PET-OMat-S (machine-learned potential) predicts that a neutral sulfur vacancy (site 3 of 3) in MoVS$_{3}$Se (P3m1, trigonal) (24-atom supercell, elemental reference states) (remark: doubtful: it includes the strain energy of another functional's geometry) has a formation energy E$_{f}$ of 2.88 eV.